Computed values

At the PBE0 level, titanium orthosilicate (TiSiO4) (Cmmm) (P = 10 GPa) shows a theoretical lowest direct bandgap of 3.456 eV.
According to GGA-PBEsol, Y2LaNi (P4mm) has a heat of formation of -0.09 eV per atom.
At the GGA-PBEsol level, Li2InAlS2Se2 (C2) shows a S-wave velocity of the polycrystalline material of 2.211 km/s and a Debye temperature from elastic constants of 260.6 K.
According to rSCAN, RbKPdBr4 (Pmmm) (shear strain of +3.38% between the [001] and [100] directions) has an E_strained − E_unstrained of 0.858 meV/atom and a τ of 0.227 GPa.
At the r2SCAN meta-GGA level, ScTiP2 (R-3m) (remark: without LO-TO splitting) shows a highest-frequency Γ mode without LO–TO splitting of 361 cm^-1.
According to HSE03, TiTaNbAl (F-43m) has a theoretical band gap E_g of 0.00 eV.
Experiment gives AgGaTe2 (I-42d) a formation enthalpy of -140.2 kJ/mol. According to MACE-MPA-0 (machine-learned potential), chalcopyrite silver gallium ditelluride has a heat of formation of -0.32 eV per atom.
At the LAK level, LiCu3 (Pm-3m) shows a cell volume per atom of 12.3 Å^3/atom.
At the HSEsol level, Ge2Pb7C (R3m) shows a cell volume per atom of 31.5 Å^3/atom.
According to HSE06 hybrid DFT, In4BiSb2Se (I-42m) has a cell volume per atom of 35.9 Å^3/atom.
According to PET-OMat-S (machine-learned potential), CoCu2 (C2/m) (fixed IrCu2 cell) (remark: without LO-TO splitting) has a highest-frequency Γ mode without LO–TO splitting of 223 cm^-1.
According to HSE06 hybrid DFT, ZnPd5Al4 (P4/mmm) (remark: doubtful: it includes the strain energy of another functional's geometry) has a heat of formation of -0.99 eV per atom.
According to HSE06 hybrid DFT, dihafnium nitride (Hf2N) (I41/amd) has a heat of formation of -1.25 eV per atom.
According to HSE06 hybrid DFT, Cu2GeSTe2 (Imm2) (remark: without LO-TO splitting) has a highest-frequency Γ mode without LO–TO splitting of 277 cm^-1.
According to PET-OMat-S (machine-learned potential), Mg3CuAl3Si2 (P-62m) (remark: without LO-TO splitting) has a highest-frequency Γ mode without LO–TO splitting of 335 cm^-1.
At the r2SCAN meta-GGA level, spinel MgV2O4 (uniaxial [001] strain of -1.6%) (remark: not the ground state) shows a magnetization M of 0.57 μB/atom.